Computed values

β-Ag₂Te (+4.5% [010]/[100] shear strain) was studied in DFT (PBE), where its strain-induced change in total energy equals 2.297 meV/atom and its shearing stress (τ) equals 0.697 GPa.
As measured, Mn3Ge (phase not stated) has a band gap of 0 eV (a metal, no gap). cubic Mn₃Ge (space group Pm3̄m) was studied in LDA (VWN), where its calculated band gap equals 0.00 eV.
Within DFT (PBEsol), orthorhombic Pt₅NiSi₃ (space group Amm2) ((001) plane strained biaxially by -3%) is found to have a N(E) within ~0.2 eV of E_F of 0.219 states/eV per atom, a strain-induced change in total energy of 10.97 meV/atom and an average in-plane stress (σ_xx + σ_yy)/2 (tensile > 0) of -3.901 GPa.
Measurements on ZnS (P63mc) find a band gap of 3.83 eV (8H). 8H-ZnS (space group P6₃mc) was studied in HSE06@PBE, where its calculated min. direct gap equals 3.170 eV.